First-principles data

Within r2SCAN+rVV10, an unsupported 8-cation-layer (101) slab cleaved from ferroelectric o-HfO₂ (Pca21) (polar axis along c, 1×2 supercell, 1 O²⁻ transferred from the negative to the positive surface per 73 Å²) (remark: not checked against measurements; the k-mesh can miss a band edge) is found to have an electron affinity (from the bulk band edge, polarization's positive face) of 2.27 eV and an electron affinity (from the bulk band edge, polarization's negative face) of 1.64 eV. Within r2SCAN+rVV10, a free-standing (1̄01) slab of monoclinic (P21/c) ZrO₂ with 8 cation layers (2 N substituted for 3 O, 1× per 35 Å² surface cell on each side) (remark: not checked against measurements; the k-mesh can miss a band edge) is found to have an electron affinity (from the bulk band edge, mean of both faces) of 2.77 eV.